First-principles data

1. Au1 Cs2 Cu2 I6 (C2/m): r2SCAN+rVV10 mean net atomic charge of Cs from Bader analysis 0.83 e, mean net atomic charge of Cu from Bader analysis 0.37 e, mean net atomic charge of Au from Bader analysis 0.04 e, mean net atomic charge of I from Bader analysis -0.41 e